## monoclinic ZrO2 (P21/c), As on O's site, on the O site with 3 Zr neighbours at a mean 2.09 Å, net spin 0 μB at charge +1 and 1 μB at charge 0, in a metastable form at charge +1
r2SCAN + one-dimensional multiphonon theory with HSE06 coupling results
remark: it has rearranged away from the named sites; a lower electronic state was found; one charge is never the lowest (negative U); the carrier changes its orbital on the way; the host also self-traps holes; such values missed their lab check badly, and real capture can be far faster
σ$_{p}$(T = 300 K) for direct multiphonon capture of a hole at a defect of charge 0: 8.3e-21 cm²

## alpha-quartz SiO$_{2}$ (P3$_{2}$21, no. 154), B incorporated on the Si sublattice adjacent to a Cu interstitial defect, spin-polarized, total moment 1 μB at charge state +1 and 0 μB at charge state 0
HISS + one-dimensional multiphonon theory with HSE06 coupling results
remark: from an extrapolated curve; depends on where the coupling is taken; such values missed their lab check badly, and real capture can be far faster
σ$_{p}$(T = 300 K) for direct multiphonon capture of a hole at a defect of charge 0: 7.2e-22 cm²